First-principles data

* Na2Mg2SbAs (P4mm), 1 + 1 superlattice: DFT (LDA) computed band gap 0.6 eV
* monoclinic Al3Cd3SbAs2Se3 (Cm): HISS computed band gap 2.2 eV
* orthorhombic silicon ditelluride (SiTe2) (Ibam), +0.75% isotropic strain within the (001) plane: r2SCANh computed band gap 1.0 eV
* Ge2SiC (Pmm2), -1.5% biaxial strain in the (001) plane: WC computed band gap 0.0 eV
* monoclinic Sn2HfS4Se2 (Cm): r2SCAN+rVV10 computed band gap 0.7 eV
* Ag2Al (Cmc21): DFT-HSE06 computed band gap 0.0 eV
* tetragonal intermetallic NbAg2Au (I4/mmm): DFT-HSE06 computed band gap 0.0 eV
* rhombohedral manganese(II) oxide (MnO) (R3m): DFT (LDA) computed band gap 0.0 eV [lab value: MnO (Fm-3m): band gap = 3.7 eV]